Simulation summary

hybrid DFT (HSE06) predicts that TiVWSi6 [Fmm2] (remark: doubtful: it includes the strain energy of another functional's geometry) has a formation energy per atom of -0.41 eV atom⁻¹.

PET-MAD-S 1.6 (machine-learned potential) gives Ti2VMo2 [R-3m] a lowest zone-center optical phonon frequency (negative if imaginary) of 159.3 cm^-1.

DFT (PBEsol) predicts that B4P2AsSb [P-4m2] (-1.5% uniaxial strain along [001]) has a strain energy Es of 2.394 meV atom⁻¹ and a uniaxial normal stress (compression negative) of -3.724 GPa.

DFT (PBEsol) gives Ti2Hg [I4/mmm] an elastic Debye temperature θD of 273.5 K.